cubic antiperovskite AuCa$_3$N, substitutional carbon impurity at the nitrogen site, with 14.3% carbon by PBEsol → density of states N(E) averaged over approximately E$_F$ ± 0.4 eV 0.540 states/eV per atom
tetragonal TlCu$_2$Te$_2$ [I4/mmm], substitutional manganese impurity at the copper site, substitution level 1/10 by r²SCAN → unit-cell edge length a 4.062 angstrom, unit-cell edge length c 15.39 angstrom, average bond length at the dopant site (8 nearest neighbors) 2.807 angstrom, change in cell volume per atom 1.670 %
rhombohedral GaInSSe [R3m], nanosheet, 1 monolayer by rev-vdW-DF2 → formation enthalpy -0.52 eV atom⁻¹
Bi$_2$Br$_2$ClI$_3$, nanosheet by PBE (remark: doubtful) → E$_{vac}$ − E$_{CBM}$ 4.07 eV